We ran GGA-PBEsol on AgPd2Zn (space group Fm-3m, cubic) and found that its mean density of states in a window of roughly ±0.2 eV centred on EF is 0.202 states/eV per atom.